DFT results

[r²SCAN] SnGa2MgLi4O8 (P43): calculated band gap in the presence of spin-orbit coupling = 4.28 eV